Computed values

Q: What does r2SCAN+rVV10 give for the band of the twist of SiH2 bonded to C and Si (mixed with the rock of CH3 bonded to Si; one mode per cell) at the reacting site after the step SiH3CH3(g) → SiH2CH3* + H* (at an adatom and the nearest rest atom (bare Si and bare Si)) on clean Si(111)-2×2 with adatoms (1.5 nm² cell) (remark: the product may have lower forms)?
A: The contribution of the assigned motion to the band is 70 %.

Task: estimate the r2SCAN+rVV10 result for the band of the rock of CH3 bonded to Si (the highest in wavenumber of 3 such; 3 modes per cell) at the reacting site after the step O-H* + SiMe3Cl → O-SiMe3* + HCl on amorphous SiO2 surface with 4.1 OH groups per nm² (slab model with a cell area of 1.5 nm²) (remark: one small patch, and a learned potential made the glass; the product may have lower forms).
Answer: contribution of the assigned motion to the band 65 %